DFT results

Y<sub>2</sub>SiS (No. 141) was studied in r²SCAN, where its E<sub>f</sub> equals -1.65 eV per atom. CaIn<sub>2</sub>O<sub>4</sub> (No. 63) was studied in SevenNet-0 (machine-learned potential), where its E<sub>f</sub> equals -2.02 eV per atom.